First-principles data

At the PET-OMAD-S (machine-learned potential) level, a neutral Al-on-Ga antisite in trigonal GaAl3N3P (P3m1) (32-atom supercell, referenced to the pure elements) shows a defect formation enthalpy ΔHf of -1.64 eV. At the r2SCAN level, a neutral Sb-on-As antisite in trigonal ordered InAs0.5Sb0.5 (P3m1) (36-atom supercell, referenced to the pure elements) shows a defect formation enthalpy ΔHf of 0.24 eV. According to PBE+D3, a neutral H vacancy (next to 1 P) in H4PF (P63mc) (36-atom cell, from the pure elements) (remark: doubtful: it includes the strain energy of another functional's geometry) has a defect formation enthalpy ΔHf of 1.55 eV. At the PBEsol level, a neutral Au-on-P antisite (next to 1 Au and 3 Tl) in rhombohedral TlAuP2 (R3m) (28-atom supercell, referenced to the pure elements) shows a defect formation enthalpy ΔHf of -0.03 eV.